compound	system	functional	remark	E_ads of the molecule (negative = bound) [eV]
bare cubic TaN(100), distorted	tricarbonyl(1,3-cyclohexadiene)ruthenium adsorbed, 1.54 nm² surface unit cell	rev-vdW-DF2//r2SCAN+rVV10	not checked against measurements; a structure isn't fully relaxed; its electronic state is in doubt; the ideal slab's distortion is peculiar to this cell	-2.74